Benchmark for NbPS (Immm)

### Band gap
| source | value | notes |
|---|---|---|
| PBEsol+SOC | 0.00 eV | calculated |
| r2SCAN+rVV10 | 0.00 eV | calculated |
| GGA-PBEsol | 0.00 eV | calculated |
| PBEsol+DMFT | 0.00 eV | calculated |
| GGA-PBE | 0.00 eV | calculated |
| r2SCAN+D3(BJ)+SOC | 0.00 eV | calculated |
| HISS | 0.00 eV | calculated |
| r²SCAN | 0.00 eV | calculated |
| optB88-vdW | 0.00 eV | calculated |
| DFT-LDA | 0.00 eV | calculated |
| HSE | 0.00 eV | calculated |
| BEEF-vdW | 0.00 eV | calculated |
| LDA (VWN) | 0.00 eV | calculated |
| experiment | 0 eV | a metal, no gap |